DFT-PBEsol gives Fe₆PtPd in Fm3̄m, cubic (remark: without LO-TO splitting) a highest-frequency Γ mode without LO–TO splitting of 299 cm⁻¹.

B3LYP predicts that In2Al4As5P in P3m1 has a calculated direct band gap of 1.963 eV.

DFT-PBEsol gives Sr₂SbI in R3̄m, rhombohedral an electron effective mass of 0.36 m_e.

LAK gives Ti₆Al₂O in P3̄m1, trigonal (under 6 GPa pressure) a mean atomic volume of 14.8 Å3/atom.

DFT-HSE06 gives Y₃Cu₄Ge₄ in Immm, orthorhombic (uniaxial [001] strain of -1.5%) (remark: doubtful: the average over energy may be far from the value at the Fermi level itself, and can even change the other way) a near-Fermi-level density of states (DOS, window half-width ≈ 0.4 eV) of 0.182 states/eV per atom.

PBEsol+SOC gives Cu3Ag in I4/mmm a near-Fermi-level density of states (DOS, window half-width ≈ 0.2 eV) of 0.292 states/eV per atom and a mean carrier speed at the Fermi energy of 10.75 10⁵ m/s.

DFT (LDA) gives CaMn₂Sb₂ in P3̄m1, trigonal (ε_biax = +3% in the (0001) plane) (remark: not the ground state) a magnetic moment of 1.51 Bohr magnetons per atom.

MACE-MPA-0 (machine-learned potential) gives MgAl₂O₄ spinel (uniaxial [111] strain of -0.75%) a strain-induced change in total energy of 0.577 meV/atom and a tension-positive uniaxial stress of -2.536 GPa.